DFT results

Q: What does r²SCAN give for the (1-10) face of LaBN2 (P-1, #2)?
A: The VBM depth below vacuum is 3.83 eV.